Simulation summary

- the reaction Ni(CH3CH(CH3)NCHCHNC(CH3)CH3)* → Ni* + CH3CH(CH3)NCHCHNC(CH3)CH3* on Ni/Si-terminated NiSi(111): harmonic transition-state theory on RPBE//rev-vdW-DF2 (remark: the surface itself rearranges; the saddle has no imaginary mode on a rigid slab; the barrier may be far too high, as the path may not begin at the reactant's lowest pose) log10 of the reverse reaction rate per site in s⁻¹ at unit coverages and 300 °C 5.1
- the reaction SiHOH* → OH* + SiH* on Si-terminated tetragonal WSi2(112): harmonic transition-state theory on r²SCAN+rVV10//rev-vdW-DF2 (remark: the same calculation in rev-vdW-DF2 missed its lab check on barriers; a lower minimum than the products' lies just after the saddle) log10 of the reverse reaction rate per site in s⁻¹ at unit coverages and 300 °C 5.4
- loss of one H atom from adsorbed Mo(C2H5)F5 to the Mo(110) surface, leaving Mo(C2H4)F5* and H*: harmonic transition-state theory on rev-vdW-DF2 (remark: this method missed its lab check on barriers; only an estimate, as no saddle converged; a reactant or product has no intact minimum) log10 of the reverse reaction rate per site in s⁻¹ at unit coverages and 300 °C 4.8
- the reaction Ti(N(CH3)2)(Cp)* → Ti(N(CH3)2)* + (Cp)* on Si-terminated C54-TiSi2(111): harmonic transition-state theory on optB88-vdW//rev-vdW-DF2 (remark: the same calculation in rev-vdW-DF2 missed its lab check on barriers; the surface itself rearranges; no saddle, and the path may rise further) log10 of the reverse reaction rate per site in s⁻¹ at unit coverages and 300 °C 5.1
- surface reaction Si2H6(ads) + Cl(ads) → SiH3SiH2(ads) + HCl(ads) on Si-terminated IrSi(011) (lattice parameters b < a < c): harmonic transition-state theory on r²SCAN+rVV10//rev-vdW-DF2 (remark: the same calculation in rev-vdW-DF2 missed its lab check on barriers; an adsorbate has partly split) log10 of the reverse reaction rate per site in s⁻¹ at unit coverages and 300 °C -4.0
- reaction of surface-bound N2H4 with one chlorine adatom that leaves NH2NH and HCl adsorbed on the Mo/N-terminated (001) face of beta-phase Mo2N: harmonic transition-state theory on r²SCAN+rVV10//rev-vdW-DF2 (remark: the same calculation in rev-vdW-DF2 missed its lab check on barriers; no saddle, and the path may rise further) log10 of the reverse reaction rate per site in s⁻¹ at unit coverages and 300 °C 11.5
- reaction Al(C2H5)2(Cp)* → Al(C2H5)(Cp)* + C2H5* on Al-terminated γ-TiAl(110): harmonic transition-state theory on RPBE//rev-vdW-DF2 (remark: no saddle was found on the path) log10 of the reverse reaction rate per site in s⁻¹ at unit coverages and 300 °C 8.4, log10 of the reaction probability per gas-surface collision at 300 °C -8.9
- splitting of SiH2OH* into co-products SiH2* and OH* on the (0001) face of ruthenium: harmonic transition-state theory on rev-vdW-DF2 (remark: this method missed its lab check on barriers; the barrier may be far too high, as the path may not begin at the reactant's lowest pose) log10 of the reverse reaction rate per site in s⁻¹ at unit coverages and 300 °C 8.5
- the reaction cyclo[CH2CHCHCH2CHCHCHCH]* → cyclo[CH2CHCHCHCHCHCHCH]* + H* on Cu(111): harmonic transition-state theory on RPBE//rev-vdW-DF2 log10 of the reverse reaction rate per site in s⁻¹ at unit coverages and 300 °C 8.3, log10 of the reaction probability per gas-surface collision at 300 °C -17.5
- NbF2(ads) → NbF(ads) + F(ads) on Si-terminated NbSi2(10-12): harmonic transition-state theory on r²SCAN+rVV10//rev-vdW-DF2 (remark: the same calculation in rev-vdW-DF2 missed its lab check on barriers; the saddle has no imaginary mode on a rigid slab) log10 of the reverse reaction rate per site in s⁻¹ at unit coverages and 300 °C 4.4
- elementary step WHCl5* + H* → WCl5* + H2* on W(110): harmonic transition-state theory on optB88-vdW//rev-vdW-DF2 (remark: the same calculation in rev-vdW-DF2 missed its lab check on barriers; only an estimate, as no saddle converged) log10 of the reverse reaction rate per site in s⁻¹ at unit coverages and 300 °C -5.5
- the reaction N2* → 2 N* on Al-terminated θ-CuAl2(001): harmonic transition-state theory on optB88-vdW//rev-vdW-DF2 (remark: the same calculation in rev-vdW-DF2 missed its lab check on barriers) log10 of the reverse reaction rate per site in s⁻¹ at unit coverages and 300 °C -15.9, log10 of the reaction probability per gas-surface collision at 300 °C -4.4
- CoH(PF3)3* → CoH(PF3)2* + PF3* on Al/Co-terminated CoAl(110): harmonic transition-state theory on optB88-vdW//rev-vdW-DF2 (remark: the same calculation in rev-vdW-DF2 missed its lab check on barriers; a lower path, on which other bonds change too, may exist; a reactant or product has no intact minimum) log10 of the reverse reaction rate per site in s⁻¹ at unit coverages and 300 °C 2.3
- the reaction SiFCH3* → CH3* + SiF* on Si-terminated tetragonal MoSi2(112): harmonic transition-state theory on optB88-vdW//rev-vdW-DF2 (remark: the same calculation in rev-vdW-DF2 missed its lab check on barriers; the surface itself rearranges) log10 of the reverse reaction rate per site in s⁻¹ at unit coverages and 300 °C 1.4
- reaction Ni(Me-amd)* → Ni* + Me-amd* on Al/Ni-terminated NiAl(110) precovered with 4.3 CN per nm², 0.94 nm² cell, Me-amd: N,N'-dimethylacetamidinate: harmonic transition-state theory on optB88-vdW//rev-vdW-DF2 (remark: the same calculation in rev-vdW-DF2 missed its lab check on clean surfaces' barriers; the layer rearranges into a higher form than its reference, and a lower one may exist; the saddle has no imaginary mode on a rigid slab; the search may have missed a lower arrangement of the layer) log10 of the reverse reaction rate per site in s⁻¹ at unit coverages and 300 °C 7.0
- reaction OH* → H* + O* on Al-terminated RuAl(100) precovered with 20.5 O per nm², A = 1.07 nm²: harmonic transition-state theory on rev-vdW-DF2 (remark: this method missed its lab check on clean surfaces' barriers; the surface itself rearranges; an adsorbed state may be short-lived; the layer has a lower arrangement that the search missed; the barrier may be too high, as the path starts above the reactants' lowest state; the saddle has no imaginary mode on a rigid slab; may include a further rebuilding of the surface) log10 of the reverse reaction rate per site in s⁻¹ at unit coverages and 300 °C -5.7
- SiH3CH3(ads) → CH3(ads) + SiH3(ads) on ScSi(010) (Sc/Si termination, cell axes c < a < b): harmonic transition-state theory on optB88-vdW//rev-vdW-DF2 (remark: the same calculation in rev-vdW-DF2 missed its lab check on barriers; the program warned about an electronic state) log10 of the reverse reaction rate per site in s⁻¹ at unit coverages and 300 °C 7.5
- SiH3OC(CH3)(CHC(CH3)(O))* → acac* + SiH3* on the Si-terminated CoSi2(111) surface, acac: acetylacetonate: harmonic transition-state theory on optB88-vdW//rev-vdW-DF2 (remark: the same calculation in rev-vdW-DF2 missed its lab check on barriers) log10 of the reverse reaction rate per site in s⁻¹ at unit coverages and 300 °C 2.2, log10 of the reaction probability per gas-surface collision at 300 °C -0.6
- the reaction Ti(CH3CH(CH3)O)2* → Ti(CH3CH(CH3)O)* + CH3CH(CH3)O* on Al-terminated Al3Ti(110): harmonic transition-state theory on r²SCAN+rVV10//rev-vdW-DF2 (remark: the same calculation in rev-vdW-DF2 missed its lab check on barriers; the program warned about an electronic state) log10 of the reverse reaction rate per site in s⁻¹ at unit coverages and 300 °C 8.4
- CH3NCH(ads) → CH2NCH(ads) + H(ads) on Si-terminated TaSi2(10-12): harmonic transition-state theory on rev-vdW-DF2 (remark: this method missed its lab check on barriers; the surface itself rearranges) log10 of the reverse reaction rate per site in s⁻¹ at unit coverages and 300 °C 2.4
- the reaction BHF2* → BF2* + H* on Rh(111): harmonic transition-state theory on optB88-vdW//rev-vdW-DF2 (remark: the same calculation in rev-vdW-DF2 missed its lab check on barriers; no saddle, as the path falls straight to the products; a reactant or product has no intact minimum) log10 of the reverse reaction rate per site in s⁻¹ at unit coverages and 300 °C 6.3
- SiCl3I(ads) → SiCl3(ads) + I(ads) on Si-terminated NiSi2(111): harmonic transition-state theory on RPBE//rev-vdW-DF2 log10 of the reverse reaction rate per site in s⁻¹ at unit coverages and 300 °C -2.6, log10 of the reaction probability per gas-surface collision at 300 °C -13.3
- the reaction CH* → C* + H* on Si-terminated TiSi(210) (axes b < c < a): harmonic transition-state theory on optB88-vdW//rev-vdW-DF2 (remark: the same calculation in rev-vdW-DF2 missed its lab check on barriers; the surface itself rearranges) log10 of the reverse reaction rate per site in s⁻¹ at unit coverages and 300 °C 6.5
- the reaction Ta(NH)I3* → Ta(NH)I2* + I* on N-terminated ε-TaN(10-11): harmonic transition-state theory on r²SCAN+rVV10//rev-vdW-DF2 (remark: the same calculation in rev-vdW-DF2 missed its lab check on barriers; an earlier saddle may be higher; a reactant or product has no intact minimum) log10 of the reverse reaction rate per site in s⁻¹ at unit coverages and 300 °C 5.1